## Sr13Al6Si8O (#12)
DFT-r2SCAN results
volume: 28.3 Å³ per atom

## L12 Ag3Au (Pm-3m)
DFT-r2SCAN results
theoretical band gap: 0.00 eV